silanol-terminated SiO2(101) in the α-cristobalite structure, α_OH = 4.9 OH/nm² (single silanols only), reaction Ge-O-H* + HfCl4 → Ge-O-HfCl3* + HCl (next cycle's ligand exchange; following O-H* + GeCl4 → O-GeCl3* + HCl and then O-GeCl3* + H2O → O-GeCl2(OH)* + HCl and then O-GeCl2(OH)* + H2O → O-GeCl(OH)2* + HCl and then O-GeCl(OH)2* + H2O → O-Ge(OH)3* + HCl; the grafted Ge is bonded to one O of the surface), A = 1.63 nm² per surface cell / r2SCAN+rVV10 / d(Hf-O) of the new bond, product 1.92 Å
amorphous HfO2 with 6.7 OH/nm², reaction OH* + HCOOH → O2CH* + H2O, A = 1.19 nm² per cell / r2SCAN+rVV10 (remark: one patch of a glass that a learned potential made) / d(Hf–O) of the new bond in the product 2.08 Å